GFN1-xTB (tight binding) run on Si4CGe3 (Amm2), As substituting for Ge (site 2 of 2), 1 in 12 finished: density of electronic states g(E) within roughly 0.4 eV on either side of the Fermi level = 0.124 states/eV per atom
revPBE run on TaWS2Se2 (P3m1) finished: density of electronic states g(E) within roughly 0.4 eV on either side of the Fermi level = 0.352 states/eV per atom
rev-vdW-DF2 run on TiSeTe (P-6m2, hexagonal) finished: density of electronic states g(E) within roughly 0.4 eV on either side of the Fermi level = 0.700 states/eV per atom
DFT-PBEsol run on WMoCSi (P3m1), neutral W vacancy, 36-atom cell finished: density of electronic states g(E) within roughly 0.4 eV on either side of the Fermi level = 0.555 states/eV per atom
DFT (LDA) run on HfW3Al2C2 (P3m1), neutral Hf-on-W antisite (site 3 of 3), 32-atom cell finished: density of electronic states g(E) within roughly 0.4 eV on either side of the Fermi level = 0.431 states/eV per atom
DFT-PBEsol run on Ru3Nb (P4/mmm, tetragonal), Cu_Ru (site 2 of 2), under -1.6% of biaxial strain in the (001) plane, 1 in 24 finished: density of electronic states g(E) within roughly 0.4 eV on either side of the Fermi level = 1.012 states/eV per atom
TPSS run on titanium nitride finished: density of electronic states g(E) within roughly 0.4 eV on either side of the Fermi level = 0.392 states/eV per atom
DFT-PBE run on Ni3CoSi4 (R3, rhombohedral) finished: density of electronic states g(E) within roughly 0.4 eV on either side of the Fermi level = 0.346 states/eV per atom
PBE+D3(BJ) run on VMoS4 (P-3m1, trigonal) finished: density of electronic states g(E) within roughly 0.4 eV on either side of the Fermi level = 0.267 states/eV per atom, spin polarization ratio near the Fermi energy = -19.07 %, largest single-site spin moment (m_max) = 0.711 Bohr magnetons
DFT (LDA) run on VTi3C2N2 (C2/m, monoclinic) finished: density of electronic states g(E) within roughly 0.4 eV on either side of the Fermi level = 0.410 states/eV per atom
AM05 run on V2S3Se (P3m1, trigonal), Te_S (site 3 of 3), 1 in 12 finished: density of electronic states g(E) within roughly 0.4 eV on either side of the Fermi level = 0.636 states/eV per atom, spin polarization ratio near the Fermi energy = -8.85 %, total spin magnetic moment of the cell = 5.267 Bohr magnetons, largest single-site spin moment (m_max) = 0.561 Bohr magnetons
DFT-PBE run on WNbS2Se2, As_Se (next to 2 Nb and 1 W) in a sheet, under +1.6% of biaxial strain in its plane, 12.5% As finished: density of electronic states g(E) within roughly 0.4 eV on either side of the Fermi level = 0.492 states/eV per atom
DFT-PBE run on NiSeS (P21/c, monoclinic) finished: density of electronic states g(E) within roughly 0.4 eV on either side of the Fermi level = 0.715 states/eV per atom
DFT-PBEsol run on NbTi4N5 (C2/m, monoclinic) finished: density of electronic states g(E) within roughly 0.4 eV on either side of the Fermi level = 0.423 states/eV per atom
WC run on NbSnS2 (P63/mmc) finished: density of electronic states g(E) within roughly 0.4 eV on either side of the Fermi level = 0.337 states/eV per atom
r²SCAN+SOC run on GeSi2C2Sn (P3m1, trigonal) finished: density of electronic states g(E) within roughly 0.4 eV on either side of the Fermi level = 0.091 states/eV per atom
DFT-PBEsol run on zirconium trialuminide (C2/m, monoclinic), Ti_Zr, 1 in 8 finished: density of electronic states g(E) within roughly 0.4 eV on either side of the Fermi level = 0.284 states/eV per atom
optB88-vdW run on W2NbS3Se3, neutral V_W (site 2 of 2) in a sheet, 27-atom cell finished: density of electronic states g(E) within roughly 0.4 eV on either side of the Fermi level = 0.447 states/eV per atom
DFT-r2SCAN run on Si8C7Ge (Pm, monoclinic), Ga_Si (site 1 of 8), 1 in 16 finished: density of electronic states g(E) within roughly 0.4 eV on either side of the Fermi level = 0.014 states/eV per atom
DFT (LDA) run on MoTaSe4 (P-3m1, trigonal), Bi_Se (site 1 of 4), 12.5% Bi (remark: doubtful: the average over energy may be far from the value at the Fermi level itself, and can even change the other way) finished: density of electronic states g(E) within roughly 0.4 eV on either side of the Fermi level = 0.296 states/eV per atom
DFT (LDA) run on Nb2TaZrN4 (P3m1, trigonal), under -2.4% of biaxial strain in the (0001) plane finished: density of electronic states g(E) within roughly 0.4 eV on either side of the Fermi level = 0.227 states/eV per atom
DFT-PBEsol run on GeSi7 (R3, rhombohedral), neutral V_Ge, 32-atom cell finished: density of electronic states g(E) within roughly 0.4 eV on either side of the Fermi level = 0.185 states/eV per atom
DFT-PBE run on HfIr3Rh3As4 (Amm2) finished: density of electronic states g(E) within roughly 0.4 eV on either side of the Fermi level = 0.505 states/eV per atom
rev-vdW-DF2 run on ZrTi2S3Se3 (P3m1, trigonal) finished: density of electronic states g(E) within roughly 0.4 eV on either side of the Fermi level = 0.273 states/eV per atom